Calculated properties

formula; case; functional; remark; transition level above valence band of 4H-SiC (+1/0) [eV]
C dangling bond (backed by three Si) with added NH2 near the interface of SiO2 on the polar faces of 4H-SiC; 0.9 Å into the 4H-SiC from interface 2, the C face, (000-1), of 4H-SiC against SiO2; HISS; "one site in one model; a lower structure may be missing; the same calculation in HSE06 missed its lab check"; 0.80